DFT results

compound  functional  remark  log10 of the compensating charge per cm³
WS$_2$:Nb ([Nb] = 10^20.5 cm⁻³, growth temperature 1100 °C, anion share 0.85)  Ours   (r2SCAN)  an upper limit  12